Simulation summary

Formula & Space group & Case & Functional & Remark & Result \\
\hline
TaFe4Al3 & P4/mmm & (110) surface, 4.1 Å film & r²SCAN & - & electronic DOS in a window of about ±0.2 eV centered on the Fermi energy 0.512 states/eV per atom; maximum spin magnetic moment on a single atom 2.777 μ_B \\
BiAgSrSe$_3$ & #11 & neutral Bi-site vacancy (VBi), 24-atom simulation cell & optB86b-vdW & - & calculated max. energy gap near E$_F$ 1.330 eV; calculated E$_{LUMO}$ − E$_{HOMO}$ 0.000 eV \\
scandium aluminate perovskite & - & Mo atom occupying an Al lattice site (MoAl), 1 of 8 replaced & RS-DDH & - & calculated max. energy gap near E$_F$ 3.678 eV; calculated E$_{LUMO}$ − E$_{HOMO}$ 3.678 eV; net spin magnetisation per cell 3 μ_B; maximum spin magnetic moment on a single atom 1.779 μ_B \\
LiAlTe2 & I-42d & (110) surface, 15.7 Å film & PBEsol & - & calculated lowest direct band-gap energy E$_{dir}$ 2.151 eV \\
SnIn$_3$AuSb & #25 & Bi atom occupying a Sn lattice site (BiSn), 1 of 4 replaced & r²SCAN & doubtful & substitution energy -0.12 eV \\
Sc2InN & Cmcm & - & MS-PBEl & - & electronic DOS in a window of about ±0.4 eV centered on the Fermi energy 0.527 states/eV per atom \\
PtCo$_5$MoTa & #1 & - & PBEsol & - & magnetic moment 0.22 μB/atom \\
RhCaF$_6$ & #148 & - & BLYP & - & maximum spin magnetic moment on a single atom 0.672 μ_B \\
W$_3$S$_4$Te$_2$ & #8 & - & rVV10 & doubtful & electron effective mass m* 0.55 m_e \\
Mn$_2$MgF$_6$(10$\bar{1}$1) & #148 & 9.2 Å thick film & r²SCAN & - & specific surface energy 0.42 J m-2 \\
Pb$_2$SrO$_2$Cl$_2$ & #12 & - & PBEsol & - & calculated max. energy gap near E$_F$ 2.270 eV; calculated E$_{LUMO}$ − E$_{HOMO}$ 2.270 eV \\
LaBaTe$_2$ & #160 & Eu atom occupying a Ba lattice site (EuBa), 1 of 7 replaced & r2SCAN+SOC & - & electronic DOS in a window of about ±0.4 eV centered on the Fermi energy 0.580 states/eV per atom; net spin magnetisation per cell 7.449 μ_B; maximum spin magnetic moment on a single atom 6.590 μ_B; largest single-atom μ$_{orb}$ (magnitude) 0.102 μ_B \\
NbTa$_3$Ga$_4$O$_{16}$ & #5 & - & MACE-MPA-0 (machine-learned potential) & - & bulk modulus 182 GPa \\
L10 AuCu & P4/mmm & Si substituting for Cu, 1 in 16 & BEEF-vdW & - & electronic DOS in a window of about ±0.4 eV centered on the Fermi energy 0.308 states/eV per atom \\
Sr2CuO2F2 & Fmmm & - & PBEsol & - & electronic DOS in a window of about ±0.4 eV centered on the Fermi energy 0.122 states/eV per atom \\
AgAuMg$_2$(1 1 0) & #225 & 13.8 Å thick film & r²SCAN & - & mean nearest-neighbour distance 2.803 angstrom; film thickness (nucleus to nucleus) 11.72 angstrom; shortest nearest-neighbor distance 2.726 angstrom \\